Calculated properties

baddeleyite-type HfO2, indium substituting for hafnium (In(Hf)), charge +1, spin 1, about C1 symmetry, nucleus: Hf with 7 O at 2.04 to 2.20 Å, 2.14 Å from the atom with the most spin by HSE06 (remark: a lower, rearranged state exists; the isotropic part lacks core polarization) => smallest-magnitude principal value of the ¹⁷⁷Hf hyperfine tensor -8.69 MHz, ¹⁷⁷Hf principal hyperfine coupling constant (middle by magnitude) -9.35 MHz, largest-magnitude principal value of the ¹⁷⁷Hf hyperfine tensor -10.1 MHz